Computed values

## YF3 (010) surface, reaction Y* + 3 F* + 2 HI(g) → Y vacancy + YFI2(g) + 2 HF(g) at a top Y atom (originally bonded to 8 F), 1.66 nm^2 surface supercell
RPBE//r²SCAN+rVV10 results
remark: r2SCAN+rVV10 missed its lab check on which materials etch
energy change of the overall reaction per etched atom: 3.76 eV